PuBeF5 [C2/c] by HSE06 -> calculated energy gap 3.86 eV
C20H16 [P-1] by r2SCAN+rVV10 -> formation energy per atom 0.13 eV/atom
CrCu3Te3S [R3m] by r²SCAN -> Bader volume averaged over Cu sites 15.4 Å³, Bader volume averaged over Cr sites 11.8 Å³, Bader volume averaged over Te sites 36.1 Å³, Bader volume averaged over S sites 26.6 Å³
RhSr2As [Amm2] by r2SCAN+rVV10 -> 450 nm reflectance 41 %, 550 nm reflectance 47 %, 633 nm reflectance 50 %, 650 nm reflectance 50 %